gaseous W(CO)2(N2), name: dicarbonyl(dinitrogen)tungsten
functional: ωB97M-V//ωB97X-D3(BJ)
tungsten 6s content of the orbital containing the added electron in the relaxed negative ion: 47 %
tungsten 5d content of the orbital containing the added electron in the relaxed negative ion: 8 %
carbon 2s content of the orbital containing the added electron in the relaxed negative ion: 7 %
carbon 2p content of the orbital containing the added electron in the relaxed negative ion: 6 %
contribution from outside the free atoms' occupied shells to the extra electron's orbital in the optimised anion: 26 %
rms radius of the added electron's orbital at the anion equilibrium geometry: 2.1 Å

gaseous WCl(NH2), name: amidochlorotungsten
functional: ωB97M-V//ωB97X-D3(BJ)
tungsten 6s content of the orbital containing the added electron in the relaxed negative ion: 62 %
tungsten 5d content of the orbital containing the added electron in the relaxed negative ion: 32 %
contribution from outside the free atoms' occupied shells to the extra electron's orbital in the optimised anion: 6 %
rms radius of the added electron's orbital at the anion equilibrium geometry: 2.1 Å

gaseous W(NH2)2, name: diamidotungsten
functional: ωB97M-V//ωB97X-D3(BJ)
tungsten 6s content of the orbital containing the added electron in the relaxed negative ion: 61 %
tungsten 5d content of the orbital containing the added electron in the relaxed negative ion: 27 %
contribution from outside the free atoms' occupied shells to the extra electron's orbital in the optimised anion: 9 %
rms radius of the added electron's orbital at the anion equilibrium geometry: 2.4 Å

gaseous WCl(OH), name: chloro(hydroxo)tungsten
functional: ωB97M-V//ωB97X-D3(BJ)
tungsten 6s content of the orbital containing the added electron in the relaxed negative ion: 64 %
tungsten 5d content of the orbital containing the added electron in the relaxed negative ion: 30 %
contribution from outside the free atoms' occupied shells to the extra electron's orbital in the optimised anion: 5 %
rms radius of the added electron's orbital at the anion equilibrium geometry: 2.1 Å

gaseous WH, name: tungsten monohydride
functional: ωB97M-V//ωB97X-D3(BJ)
tungsten 6s content of the orbital containing the added electron in the relaxed negative ion: 64 %
hydrogen 1s content of the orbital containing the added electron in the relaxed negative ion: 8 %
tungsten 5d content of the orbital containing the added electron in the relaxed negative ion: 6 %
contribution from outside the free atoms' occupied shells to the extra electron's orbital in the optimised anion: 21 %
rms radius of the added electron's orbital at the anion equilibrium geometry: 2.6 Å

gaseous W(PF3)3, name: tris(trifluorophosphine)tungsten
functional: ωB97M-V//ωB97X-D3(BJ)
tungsten 6s content of the orbital containing the added electron in the relaxed negative ion: 48 %
tungsten 5d content of the orbital containing the added electron in the relaxed negative ion: 14 %
phosphorus 3s content of the orbital containing the added electron in the relaxed negative ion: 9 %
phosphorus 3p content of the orbital containing the added electron in the relaxed negative ion: 9 %
contribution from outside the free atoms' occupied shells to the extra electron's orbital in the optimised anion: 17 %
rms radius of the added electron's orbital at the anion equilibrium geometry: 2.0 Å

gaseous W(NO), name: nitrosyltungsten
functional: ωB97M-V//ωB97X-D3(BJ)
remark: a ground state's spin is unsure; spin-contaminated
tungsten 6s content of the orbital containing the added electron in the relaxed negative ion: 80 %
tungsten 5d content of the orbital containing the added electron in the relaxed negative ion: 4 %
contribution from outside the free atoms' occupied shells to the extra electron's orbital in the optimised anion: 13 %
rms radius of the added electron's orbital at the anion equilibrium geometry: 2.2 Å